Simulation summary

Task: estimate the HSE06 on r2SCAN geometries result for an In atom (bonded to 5 O; 3.39 Å from the defect) at interstitial H (charge -1; as H on metal; nearest metals Zn at 1.7 Å, In at 1.9 Å, Zn at 2.9 Å, In at 2.9 Å and In at 3.4 Å) in low-density amorphous InGaZnO4 (5.53 g/cm³) (remark: such values missed their lab check, which had only other elements; a learned potential made the glass; usually not the lowest form at this charge).
Answer: quadrupole coupling C_Q of ¹¹⁵In 206 MHz